DFT results

- (001)-oriented polar orthorhombic Hf₀.₅Zr₀.₅O₂ (space group Pca2_1) between short-circuited (110)-oriented molybdenum electrodes, 8 cation planes thick, ordered alloy, bcc Mo strained to fit the film, single domain, polarization counted from cubic fluorite, with Si in place of all the outermost cations at its top interface: LDA on r²SCAN+rVV10 geometries (remark: not checked against measurements; an interface reacted; such voltages were far off in lab checks, mostly with the wrong sign) built-in potential at zero displacement field (top minus bottom electron barrier) -0.14 V
- MFM capacitor at 0 V (ferroelectric: tetragonal P4mm PbZr₀.₅Ti₀.₅O₃ (001), both electrodes: Ir (001)), 16 cation planes thick, ending in (Zr,Ti)O2 below and PbO above, ordered alloy, fcc Ir strained to fit the film, abrupt single-domain model: TASK on r²SCAN+rVV10 geometries (remark: not checked against measurements; a band edge is near the Fermi level in r2SCAN+rVV10, so carriers may spill into the film; such voltages were far off in lab checks, mostly with the wrong sign) built-in potential at zero displacement field (top minus bottom electron barrier) 0.83 V